DFT results

* V_O with added N near the a-Al₂O₃/a-InGaZn₄O₇ interface, 6.4 Å from interface 1 on the amorphous InGaZn₄O₇ side: r2SCAN (remark: one site in one model; a lower structure may be missing; not checked against measurements) energy change on passivation, atoms exchanged with N₂ molecules, Fermi level at midgap of amorphous InGaZn₄O₇ (negative if exothermic) 1.92 eV, energy change on passivation from NH₃, evolving 3/2 H₂, with the Fermi level at midgap of amorphous InGaZn₄O₇ (exothermic < 0) 2.91 eV
* amorphous SiO₂ surface bearing 4.1 OH groups per nm², reaction O-H* + Mo(NtBu)2(NMe2)2 → O-Mo(NtBu)2(NMe2)* + HNMe2 (Mo(NtBu)2(NMe2)2 = bis(tert-butylimido)bis(dimethylamido)molybdenum) at a full inhibitor layer of bis(dimethylamino)dimethylsilane (bound by SiMe2(NMe2)2 + H* → SiC4H12N* + C2H7N; 2.1 per nm²), 10 Pa gas pressure, 1.45 nm² cell: transition-state theory on ωB97M-V//r2SCAN+rVV10 (remark: not checked against measurements; from a constrained structure, not a true saddle; one patch of a glass that a learned potential made; the slab has a lower form; with estimated vibrations) log10 of the net rate per site in s⁻¹ at 150 °C, ignoring competing reactions -6.5, log10 of the net rate per site in s⁻¹ at 250 °C, ignoring competing reactions -6.8, log10 of the net rate per site in s⁻¹ at 350 °C, ignoring competing reactions -7.0
* CH₃C-covered Sc/Si-terminated ScSi(010) (c < a < b setting), slab cell with a surface area of 1.16 nm²: r2SCAN+rVV10//rev-vdW-DF2 (remark: not checked against measurements) E_f per adsorbate at 6.0 nm⁻² (average, referenced to CH₄(g) and H₂(g)) 2.19 eV, E_f per adsorbate at 6.9 nm⁻² (average, referenced to CH₄(g) and H₂(g)) 2.23 eV, E_f per adsorbate at 7.7 nm⁻² (average, referenced to CH₄(g) and H₂(g)) 2.31 eV, E_f per adsorbate at 8.6 nm⁻² (average, referenced to CH₄(g) and H₂(g)) 2.40 eV
* gas-phase dissociative ionization e⁻ + SnCl2(NMe3) → SnCl(NMe3) + Cl⁺ + 2 e⁻: PBE0-D3(BJ)//ωB97X-D3(BJ) (remark: not checked against measurements) thermochemical threshold at 0 K 17.10 eV
* amorphous indium zinc oxide with an atomic In:Zn ratio of 1:3, O atom (bonded to 1 In and 3 Zn; 3.26 Å from the defect) at an O vacancy holding one H (charge +1; as H on metal; the missing O was bonded to 2 In and 2 Zn; nearest metals Zn at 1.8 Å, Zn at 2.3 Å, In at 2.5 Å, In at 2.6 Å and Zn at 2.8 Å): HSE06 on r2SCAN geometries (remark: such values missed their lab check; a learned potential made the glass) ¹⁷O quadrupolar coupling constant C_Q -2.65 MHz
* beta-N₄Si₃, O_N, N site at Wyckoff position 2c (3-fold axis), q = -1: HSE06 (partly with r2SCAN force constants) + T-matrix (remark: not checked against measurements; the defect's scattering is probably a little low; a weak resonance can come from the cell's size; this method makes the pure crystal's conductivity far too high) phonon frequency at the scattering resonance 5.4 THz
* AlAs, Li_Al: DD-RSH-CAM photoluminescence linewidth at 300 K for recombination of a conduction-band electron with the defect in charge state -1 0.32 eV
* CH₂CC* + O* → CHCC* + OH* step on the (101̄1) surface of Ru: optB88-vdW//rev-vdW-DF2 (remark: not checked against measurements) reaction energy for separately adsorbed reactants and products 0.43 eV
* amorphous InGaZnO4 of low density (4.75 g/cm³), Ga atom (bonded to 4 O at 1.82 to 1.87 Å) (the higher in coupling of 2 such), defect-free, quenched sample 5: r2SCAN with semicore states (remark: such values missed their lab check; a learned potential made the glass) ⁷¹Ga quadrupole coupling constant (C_Q) -5.5 MHz
* thermal ALD of RuSi with Ru₃(CO)₁₂ as the first precursor and Si₂H₆ as the co-reactant on the Ru/Si-terminated (110) face of CsCl-structured RuSi, doses: 10 Pa for 2 s then 100 Pa for 10 s, with 5 s purges: a mean-field microkinetic model on rev-vdW-DF2 (worse than guessing on published processes) (remark: this model missed its lab check; growth from the precursor alone may be false; the model has no sink for the precursor's carbon, so any that stays limits growth; unlimited, CVD-like growth from an endless supply of gas, off the film's composition) net Ru atom uptake per ALD cycle at 300 °C 57000 atoms/nm², net Si atom uptake per ALD cycle at 300 °C 86000 atoms/nm²
* monolayer MoS2, after replacing 5.7 S per nm² by 2 O each, removal of one surface atom as MoO3(g), 1.40 nm² cell: RPBE//r2SCAN+rVV10 (remark: not checked against measurements; a rebuilt layer, which a real surface needn't reach; an upper bound) energy required for removal at the least strongly held site found, any ligands being taken from the surface 3.87 eV
* gas-phase electron-impact dissociative ionization Zr(OH) + e⁻ → OH⁺ + Zr + 2e⁻: PBE0-D3(BJ)//ωB97X-D3(BJ) (remark: not checked against measurements; an atom's spin-orbit lowering may be too small) thermochemical threshold at 0 K 18.10 eV
* BaIn₂Ir (Cmcm, No. 63), after r2SCAN structural relaxation, unit cell with a < c < b: HSE06 + Boltzmann transport with a constant mean free path (remark: the same calculation in r2SCAN missed its lab check; so anisotropic that a polycrystal's value can lie far from the mean) Hall carrier concentration nH at 295 K (from the magnitude of the mean RH) 5.16 ×10²² cm⁻³, 295 K Hall mobility per nm of MFP 0.585 cm²/(V s)
* solid Sr(thd)2(thf)4, molecular crystal, sp. gr. C2/c, Z(primitive) = 2: rev-vdW-DF2 (remark: this method missed its lab check on differences between like compounds; this functional's sublimation energies depend on the pseudopotentials) sublimation energy excluding zero-point and thermal contributions 202.9 kJ mol⁻¹, ΔH_subl at 298 K (est., static energy less 2RT) 197.9 kJ mol⁻¹, E_coh (relative to isolated molecules at the in-crystal geometry) 214.0 kJ mol⁻¹, ΔE_intra (crystal conformation → relaxed gas-phase conformation) -11.1 kJ mol⁻¹
* one bromine atom on free-standing single-layer hexagonal BN containing a single nitrogen vacancy, the relaxed defect's two sides differ, and one is called the upper: HSE06-D3(BJ) on r2SCAN+rVV10 geometries (remark: barely checked against measurements) adsorption energy at the most favorable site (isolated-atom reference, positive if exothermic) 4.08 eV, energy relative to ½ Br2 (at its deepest site) -2.93 eV, energy relative to an adatom on the pristine sheet (at its deepest site) -3.65 eV
* interstitial oxygen in amorphous gallium zinc oxide (Ga:Zn = 1:1), site forming a peroxide O–O dimer in charge state 0, first O bound to Zn (1.96 Å) and Zn (1.98 Å), second to Ga (1.91 Å) and Zn (2.17 Å): HSE06 (remark: a learned potential made the glass; not checked against measurements, and a related check on crystals missed; a single hole may be bound too weakly; one site in one model) (0/-) CTL below the CBM 1.04 eV, (-/2-) CTL below the CBM 1.58 eV, (0/-) CTL above the VBM 2.13 eV, (-/2-) CTL above the VBM 1.59 eV